DFT results

[DFT-r2SCAN] NiGe [Pnma], MnP-type structure, axes b < a < c, in tension along [100], other stresses relaxed: transverse strain (along [010], at 15% tensile strain) = -11.5 %, transverse strain (along [010], at 17.5% tensile strain) = -13.0 %, transverse strain (along [010], at 20% tensile strain) = -14.3 %, transverse strain (along [010], at 22.5% tensile strain) = -15.7 %, transverse strain (along [010], at 24% tensile strain) = -16.4 %, transverse strain (along [010], at 25% tensile strain) = -16.7 %
[LAK on r2SCAN geometries] amorphous 5:1:3 indium-gallium-zinc oxide, In atom (neighbours O at 2.01, 2.09, 2.13, 2.14 and 2.32 Å; nearest metal In at 3.13 Å; 2.61 Å from the defect) at interstitial H (charge +1; as a hydroxyl; nearest metals Zn at 2.6 Å, In at 2.6 Å, In at 2.7 Å, In at 2.7 Å and In at 2.8 Å) (remark: such values missed their lab check, which had only other elements; a learned potential made the glass): quadrupole coupling C_Q of ¹¹⁵In = 238 MHz, field-gradient asymmetry η = 0.89
[DFT-r2SCAN] alpha-quartz SiO₂ [P3₂21], Auᵢ (remark: this charge state isn't settled): Bader charge of the Au atom (defect charge -2) = -0.76 e
[LAK on r2SCAN geometries] non-crystalline Ga-Zn oxide of metal composition Ga:Zn = 2:1, O atom (bonded to 3 Ga; 3.17 Å from the defect) at interstitial H (charge -1; as a hydroxyl; nearest metals Ga at 2.4 Å, Zn at 2.4 Å, Zn at 2.5 Å, Ga at 3.0 Å and Ga at 3.4 Å) (remark: such values missed their lab check; a learned potential made the glass; metals trap two of the electrons; includes a lasting rearrangement of the glass): quadrupole coupling C_Q of ¹⁷O = 4.71 MHz